DFT results

low-density non-crystalline InGaZnO4 (mass density 5.24 g/cm³), Ga atom (neighbours O at 1.81, 1.83, 1.84 and 1.87 Å; nearest metal Zn at 2.71 Å), quenched structure 4, no defects | HSE06 ΔSCF on r2SCAN geometries (remark: not checked against measurements; a learned potential made the glass) | core-electron binding energy shift ΔCEBE of Ga 2p from the Ga mean in the defect-free film: 0.00 eV